Computed values

formula & method & result \\
\hline
P63/mmc TaS2(0001) on R-3m LaCuO2(01-12) & r2SCAN+rVV10 & shortest interatomic distance across the interface 3.00 Å; interface dipole potential 1.66 eV \\
pyrochlore Bi2Ir2O7 (100)/cubic In2O3 (100) junction & r2SCAN+rVV10 & shortest interatomic distance across the interface 2.04 Å \\